1. NiAl (space group Pm-3m), cleavage through a sheet of Al on Ni sites in the (110) plane, 2.16 Al per nm² or 1 per 4 primitive cells of the plane, neutral cell, cut between atomic planes 2.02 Å apart, with Ni and Al outermost on both sides: RPBE on rescaled r2SCAN geometries (remark: not checked against measurements) change in the relaxed work of separation per Al atom (its segregation energy from the crystal to the new surface, negative if it embrittles) -1.13 eV, relative change in the relaxed work of separation (from the pure crystal's) -13.1 %, relaxed work of separation (both faces together) 2.50 J/m²